{"formula": "hydroxylated α-cristobalite SiO₂(101) (single silanols, 4.9 OH/nm²)", "case": "band of the antisymmetric In-C stretch of CH3 bonded to In (one mode per cell) at the reacting site after the step O-H* + InMe3 → O-InMe2* + CH4, 1.6 nm² surface cell", "xc": "PBEsol", "remark": "not checked against measurements; the product may have lower forms; rough, from few k-points", "IR intensity per cell summed over both in-plane directions [km/mol]": 30}
{"formula": "hydroxylated MgO(111), with 13.1 bridging OH per nm²", "case": "band of the O-H stretch of OH bonded to three Mg (6 modes per cell) at the reacting site before the step O-H* + MoO2Cl2 → O-MoO2Cl* + HCl, 0.9 nm² cell", "xc": "r²SCAN+rVV10", "remark": "not checked against measurements", "infrared intensity per cell for polarization perpendicular to the surface [km/mol]": 14}
{"formula": "Si (001) (2×1 phase, H-capped elsewhere)", "case": "band of the antisymmetric B-Cl stretch of Cl bonded to B (one mode per cell) at the reacting site after the step BCl3(g) → BCl2* + Cl* (at the two atoms of one dimer (bare Si and bare Si)), 2.4 nm² surface cell", "xc": "r²SCAN+rVV10", "remark": "not checked against measurements; this method's intensities are noisy on Si and Ge, and weak ones by twofold or more; the product may have lower forms", "infrared intensity per cell for polarization perpendicular to the surface [km/mol]": 29}
{"formula": "amorphous Si3N4 with 4.3 F and 4.3 NH per nm²", "case": "band of the bend of NH bonded to two Si (mixed with the antisymmetric Si-N stretch of NH bonded to two Si; the higher in wavenumber of 2 such; 4 modes per cell), 1.2 nm² surface cell", "xc": "rev-vdW-DF2", "remark": "not checked against measurements; one small patch, and a learned potential made the glass", "infrared intensity per cell for polarization perpendicular to the surface [km/mol]": 29}
{"formula": "hydroxylated α-Al2O3(0001), with 15.3 bridging OH per nm²", "case": "band of the O-H stretch of hydrogen-bonded OH bonded to two Al (the highest in wavenumber of 4 such; one mode per cell) at the reacting site before the step O-H* + O-MoF5* → (O)2MoF4* + HF (earlier: MoF6 binds at O-H and loses F as HF), 1.4 nm² cell", "xc": "r²SCAN+rVV10", "remark": "not checked against measurements", "infrared intensity per cell for polarization perpendicular to the surface [km/mol]": 77}
{"formula": "hydroxylated (-111) surface of monoclinic HfO₂ with 2.3 terminal OH/nm² and 2.3 bridging OH/nm²", "case": "band of the skeletal bend at CH bonded to two C (mixed with the skeletal bend at C bonded to two C and N; the 2nd highest in wavenumber of 3 such; 2 modes per cell) at the reacting site after the step OH* + aniline → NHPh* + H2O, 1.3 nm² surface cell", "xc": "rev-vdW-DF2", "remark": "not checked against measurements; the product may have lower forms", "infrared intensity per cell for polarization perpendicular to the surface [km/mol]": 0.7}
{"formula": "(OH + H)/Ge(100)-(2×1) with one pair on every dimer and all pairs oriented alike along the row", "case": "band of the O-H stretch of OH bonded to Ge and Hf (one mode per cell) at the reacting site after the step O-H* + HfCl4 → O-HfCl3* + HCl, 1.3 nm² surface cell", "xc": "r²SCAN+rVV10", "remark": "not checked against measurements; this method's intensities are noisy on Si and Ge, and weak ones by twofold or more; the product may have lower forms", "infrared intensity per cell for polarization perpendicular to the surface [km/mol]": 20}
{"formula": "fluorinated wurtzite ZnO(10-10), with 11.9 F per nm²", "case": "band of the antisymmetric Zn-F stretch of F bonded to two Zn (mixed with the antisymmetric Zn-O stretch of O bonded to four Zn; the lower in wavenumber of 2 such; 4 modes per cell), 1.3 nm² surface cell", "xc": "PBEsol", "remark": "not checked against measurements; less sure, as it couples to atoms that were held; rough, from few k-points", "IR intensity per cell summed over both in-plane directions [km/mol]": 110}
{"formula": "clean Ru(0001)", "case": "band of the skeletal bend at B bonded to two F and Ru (the higher in wavenumber of 2 such; one mode per cell) at the reacting site before the step F* + BF2* → BF3 (earlier: BF3 dissociates at its bond to F), 1.0 nm² surface cell", "xc": "rev-vdW-DF2", "remark": "not checked against measurements", "infrared intensity per cell for polarization perpendicular to the surface [km/mol]": 11}